When the gas-phase reaction AlH2(OH) → AlH2 + OH is calculated with r²SCAN-D4//PBE0-D3(BJ) (remark: not checked against measurements), the bond-breaking enthalpy at 298 K is 523.3 kJ mol⁻¹.